When one impact of a neutral 50 eV Ar atom on F-terminated Si(100)-(2×1) (one F per dimer atom) (normal incidence (polar angle 0°), aim point 0.1 Å from the centre of the widest inter-atomic gap at the top, impact parameters 1.89 Å to Si 1.2 Å below the top and 0.15 Å to Si 2.5 Å below the top, slab temperature 0 K) is calculated with r2SCAN molecular dynamics (remark: the slab is thin for this impact; one trajectory, not a mean), the max. Ar depth relative to the highest host atom (positive below, negative above) is 3.51 Å.